compound & symmetry & system & functional & result \\
\hline
Ti3Al & P63/mmc & +2.4% biaxial strain in the (10-10) plane, other dimensions held & EAM (force field) & strain energy 16.21 meV/atom; half-trace of the in-plane stress tensor (compression negative) 5.855 GPa \\
monoclinic LiSbO2 & #11 & - & rev-vdW-DF2 & lowest Γ-point phonon frequency excluding acoustic modes (imaginary reported as negative) 108.1 1/cm \\
rhombohedral In6GaP4As3 & #160 & - & DFT (r2SCAN) & electron effective mass m* 0.04 mₑ \\
TiVN2 & R-3m & - & DFT-PBEsol & atomic volume 9 Å3/atom \\